First-principles data

Q: What does HSEsol give for L12 Zr$_3$Al?
A: The polycrystalline shear modulus G is 65.4 GPa, the isotropic Young's modulus is 163 GPa, the Poisson coefficient ν in the isotropic approximation is 0.250, the elastic stiffness coefficient c$_{11}$ is 169 GPa, the elastic stiffness coefficient c$_{12}$ is 78.8 GPa and the elastic stiffness coefficient c$_{13}$ is 78.8 GPa.
When Zr3Al (Pm-3m) is measured, the Young's modulus is 135 GPa (L1_2).

Task: estimate the revPBE result for RbH2PO4 [I-42d].
Answer: unit-cell edge length a 7.872 Å and c-axis lattice parameter 7.542 Å
Experiment gives it a = 7.608, c = 7.298 Å (H2_2).